Simulation summary

Crystal	Space group	Method	Result
tetragonal LaCo2SbAs	P4/nmm	r²SCAN	states at the Fermi level per eV per atom of its element (As 4p) 0.17
CaCuRhF6	P42nm	r2SCAN shifted to the HSE06 gap	refractive index at long wavelengths 2.23; electronic permittivity 4.98; refractive index at 589 nm 1.86; birefringence at long wavelengths 0.139; birefringence at 589 nm 0.090; onset of direct absorption at 1 per μm 1.75 eV
orthorhombic BaTe5	Cmmm	r2SCAN+rVV10	interband ε2 (0.5 eV) 33; interband ε2 (0.75 eV) 34; interband ε2 (1 eV) 32; interband ε2 (1.25 eV) 33; interband ε2 (1.5 eV) 42; interband ε2 (2 eV) 23
rhombohedral Ca2IrZn3	R-3m	r²SCAN	field gradient Vzz (Ca) 2.15 ×10²¹ V/m²; field gradient's asymmetry (Ca) 0.00; quadrupole coupling size (Ca) 2.12 MHz; highest NQR line (Ca) 0.455 MHz; field gradient Vzz (Zn) -7.73 ×10²¹ V/m²; field gradient's asymmetry (Zn) 0.06
rhombohedral NaLi3MnH6	R-3m	HSE06	calculated band gap 2.56 eV
orthorhombic Cs2KTiBr6	Immm	r2SCAN+U+rVV10	electron mass (along a) 2.1 m_e; electron mass (along b) 3.8 m_e; electron mass (along c) 14 m_e
Sc3Sb2S	P-3m1	r²SCAN	reflectance (450 nm) 39 %; reflectance (550 nm) 42 %; reflectance (633 nm) 44 %; reflectance (650 nm) 45 %
monoclinic Tl2AgPaTe4	P2/m	r2SCAN+rVV10	distance to the next valence band 0.27 eV